Task: estimate the DFT (PBEsol) result for tetragonal Au2PdIn in I4/mmm, No. 139.
Answer: energy of formation -0.3 eV per atom

Task: estimate the DFT (PBEsol) result for tetragonal Ag2CuNTe4 in I-4, No. 82.
Answer: energy of formation 0.3 eV per atom